Q: What does r2SCAN meta-GGA give for FeB-type zirconium monosilicide (evaluated at temperature T = 600 K) (remark: metallic, and in good metals electrons carry most of the heat; by r2SCAN, their part is 37 W/(m K) at 300 K; the lattice part leaves out scattering by electrons, so may be too high)?
A: The lattice component of thermal conductivity (κl) is 14 W m⁻¹ K⁻¹, the lattice thermal conductivity without isotope scattering is 15 W m⁻¹ K⁻¹, the κ_lat (grain size 100 nm) is 8.8 W m⁻¹ K⁻¹, the thermal diffusivity α (lattice only) is 6.3 mm²/s, the constant-volume heat capacity is 2.27 MJ/(m³ K) and the heat-capacity-weighted anharmonic linewidth-to-frequency ratio in percent is 0.84.